First-principles data

A free-standing 1.84 nm thick (111) film of CoSi2 [Fm-3m] (18 atomic layers, both faces Si-terminated and cut 0.77 Å above the next Co layer, with 8.2 H atoms/nm² adsorbed in an ordered layer on the top face, 300 K, current along [1-21]) was studied in r2SCAN meta-GGA (remark: not checked against measurements), where its ballistic-limit G/W equals 16.5 G₀/nm, its area-specific ballistic conductance G_bal/A equals 0.695 ×10¹⁵ S/m², its ballistic conductance per area normalized to the bulk value equals 0.856, its bulk-normalized conductivity (CRTA, same τ as bulk) equals 0.689 and its fraction of the adsorbate-free film's ballistic conductance along the same lattice direction equals 0.855.

Within DFT-LDA, wurtzite Al0.75Sc0.25N alloyed with Ga at 8.33% of the cation sites (unstressed, one Al32Sc12Ga4N48 SQS, uniform polarity inversion across the flat-layer hexagonal state) (remark: not checked against measurements) is found to have an energy barrier for polarization reversal of 101.2 meV per formula unit and a relative energy of the reversed state (initial state = 0, dopants not redistributed) of 4.7 meV per formula unit.

Within r2SCAN meta-GGA, an Y-on-Si substitution in zinc-blende SiGe (atomically ordered alloy, net magnetization 1 μB/cell (q = 0), 0 μB/cell (q = -1)) (remark: such barriers missed their lab check, and real ones can be far lower) is found to have a Marcus activation energy for hole capture by the defect in charge state -1 of 0.00 eV.

vacancy-compensated Ca-doped Pca2₁ Hf0.5Zr0.5O2, Ca on 3.12% of cation sites and vacancies on 1.56% of O sites ((001) film, -2% biaxial strain, one Zr16Hf15CaO63 SQS) was studied in r2SCAN+rVV10, where its effective coordination number of calcium equals 5.9, its average bond length of Ca equals 2.277 Å, its effective coordination number of hafnium equals 6.7, its average bond length of Hf equals 2.113 Å, its effective coordination number of zirconium equals 6.7 and its average bond length of Zr equals 2.128 Å.

MoCl5 adsorbed on a full inhibitor layer of 3-hexyne (bound by hexyne + H* → C6H11*; 2.7 per nm²) on amorphous TiO2 film surface with an areal OH density of 4.1/nm² (A = 1.46 nm² per cell) was studied in r2SCAN+rVV10 (remark: one patch of a glass that a learned potential made), where its nearest-neighbour distance from the molecule's Cl to surface Ti equals 2.94 Å, its Δz of the precursor's Mo from the undisturbed layer's top heavy atom, positive above it equals -1.5 Å and its Bader charge of the adsorbate equals -0.62 e.

Within r2SCAN + spin-orbit coupling, Li2Ga [Cmcm] (crystal structure from r2SCAN, cell edges c, a, b in order of increasing length) is found to have a Fermi velocity averaged over the Fermi surface of 9.43 ×10⁵ m/s.

Within r2SCAN meta-GGA, Cr_Ta at the unstable stacking fault along the 1/2[1-11] slip path on (110) in Ta [Im-3m] (remark: not checked against measurements) is found to have a ΔE_seg (site adjacent to the fault plane, nearest position, negative = segregation favored) of 0.037 eV, a segregation energy at the lowest-energy site near the fault (negative = bound) of 0.016 eV and a change in fault energy per 1% of sites, estimated for a dilute random solid solution of 4.2 mJ/m².

gaseous IrF (name: iridium monofluoride) was studied in binary-encounter-Bethe (BEB) theory on Hartree-Fock orbitals with an ωB97M-V threshold (remark: not checked against measurements; its ionization threshold is unsure; Hartree-Fock's electronic state may differ from DFT's), where its 70 eV total electron ionisation (EI) cross-section equals 6.37 Å², its 100 eV total electron ionisation (EI) cross-section equals 6.40 Å², its 200 eV total electron ionisation (EI) cross-section equals 5.42 Å², its 500 eV total electron ionisation (EI) cross-section equals 3.39 Å² and its 1000 eV total electron ionisation (EI) cross-section equals 2.11 Å².

the aqueous speciation reaction [As(OH)3] + C2H4O2 = [As(C2H3O2)(OH)2] + H2O (ligand, in any protonation state: acetate) was studied in ωB97M-V/SMD//B3LYP-D4 with 12 explicit outer waters plus a DLPNO-CCSD(T) correction found without them (remark: not checked against measurements, and ωB97M-V/SMD's mean absolute error on binding constants is 1.8 log units; a structure keeps a stray imaginary mode), where its log_10 K (25 °C) equals -0.5.

O substituting for Ni in an off-center position in Ni2Si [Pnma] (Ni 4c site with nearest-neighbor Si at 2.29 Å) was studied in RPBE (remark: not checked against measurements), where its E_f − E_f,min for O sites, Ni-rich limit bounded by zero native defect formation energy equals 0.09 eV, its E_f − E_f,min for O sites, Si-rich limit bounded by zero native defect formation energy equals 0.04 eV and its formation energy above that of the most favorable O site, for chemical potentials at the middle of their allowed range equals 0.04 eV.

Within r2SCAN+rVV10, AlMe adsorbed on α-cristobalite SiO2(101) with 4.9 single silanols per nm² (non-dissociative adsorption, θ = 0.61 nm⁻²) is found to have a shortest adsorbate–surface Al–O distance of 2.23 Å, a largest change in aluminum-carbon bond length on adsorption of 0.019 Å and a largest change in carbon-hydrogen bond length on adsorption of 0.003 Å.

Within DFT-LDA, wurtzite GaN co-doped with Zn (8.33% of cation sites) and Zr (8.33% of cation sites) (unstressed single-domain crystal, disorder represented by a single Ga40Zn4Zr4N48 quasirandom cell) (remark: not checked against measurements) is found to have an elastic constant C11 of 329 GPa, an elastic constant C12 of 141 GPa, an elastic constant C13 of 112 GPa, an elastic constant C33 of 338 GPa and an elastic constant C44 of 83 GPa.